compound	functional	nearest Au neighbor distance at the minimum-energy binding site [Å]	adatom height at the lowest-energy site, relative to the outermost atom of the clean surface [Å]	Bader partial charge at the energetically preferred site [e]	abs(m_s) of the adatom from Hirshfeld partitioning, lowest-energy adsorption site [Bohr magnetons]	energy of the hcp hollow relative to the fcc hollow [eV]
isolated Zn adatom on Au(111)	r2SCAN+rVV10	2.53	1.83	0.45	0.00	-0.003